Computed values

When a BAlAsSb(11-20) slab in R3m (7.8 Å slab) is calculated with PBE+rVV10L, the ionization energy is 5.0 eV.

We ran r2SCAN on a 2H-elemental silicon(11-20) slab (slab thickness 7.7 Å, H-passivated) and found that its ionization energy is 5.1 eV.

We ran PBE+D3(BJ) on a sheet of In4TeSe2S in Pm (2 layers) (remark: doubtful) and found that its ionization energy is 5.7 eV.

When a zinc blende indium monoantimonide(110) slab in F-43m (9.2 Å slab) is calculated with MS2, the ionization energy is 4.7 eV. As measured, it has an ionisation energy of 4.77 eV (single crystal, (110) face, photoelectric threshold).